Calculated properties

Crystal	Space group	System	Theory	Result
Mg3 S1 Se2	Cc	-	r²SCAN	volume 25 Å³ per atom
ZnMn3O7	R-3	-	r²SCAN	modulus of elasticity in shear 51 GPa; elastic modulus (E) 134 GPa
DyPdSn	Pnma	-	r²SCAN	ρ 9.80 g/cm³; decomposition energy (negative if stable) 8 meV atom⁻¹; DOS at EF 0.43 per eV per atom
Sc2Te	C2/m	-	r²SCAN+rVV10	volume 24 Å³ per atom
U3Fe2Si7	Cmmm	-	r²SCAN	modulus of elasticity in shear 86 GPa; elastic modulus (E) 212 GPa
B2 CoGa	-	(110) slab, slab: large	learned potential, on a structure that it relaxed and DFT didn't	MLIP adsorption energy of N (MLIP-relaxed structure, no DFT relaxation) 0.52 eV; MLIP adsorption energy of O (MLIP-relaxed structure, no DFT relaxation) 0.23 eV; E_ads(N) − E_ads(O) from an MLIP (MLIP-relaxed structure, no DFT relaxation) 0.297 eV
Gd1 Sb2	Cmce	-	r²SCAN+rVV10	bulk modulus K 64 GPa
Ni2 Si1 Ti1	Fm-3m	-	r²SCAN	volume 12 Å³ per atom
Gd2 Hg1 S4	I-42d	-	HSE06	theoretical VBM–CBM gap 2.0 eV
Ga4 In2 O9	P-3c1	-	G0W0 with spin-orbit coupling	theoretical VBM–CBM gap 4.2 eV
Ta2Te	P4/nmm	-	r²SCAN+rVV10	specific surface energy of the easiest face in its most favourable termination 0.26 J/m2; electron work function for the energetically most favorable surface orientation and termination 3.79 eV
K2 Mo6 O24 Sr1 Th2	P-1	Sb substitutional on Th (Sb_Th)	r²SCAN, against HSE06's band edges	donor energy level below the bottom of the conduction band 2.13 eV; acceptor ionisation energy (EA − EV) 1.89 eV; deepest defect transition level, from the nearer of the VBM and CBM 1.89 eV